{"compound": "a Ga dangling bond (backed by three N) near the interface of SiO2 on the polar faces of Al0.25Ga0.75N", "system": "0.6 Å into the Al0.25Ga0.75N from interface 1, the metal face, (0001), of Al0.25Ga0.75N against SiO2, total charge +1, reaction: Ga-H + H on an anion → bare Ga + H2", "method": "r2SCAN meta-GGA", "remark": "one path at one site in one model; the reactants have a lower arrangement; not checked against measurements", "energy of the initial configuration referenced to the lone neutral dangling bond, a free H2 molecule and a hole at the Al0.25Ga0.75N VBM [eV]": -2.67}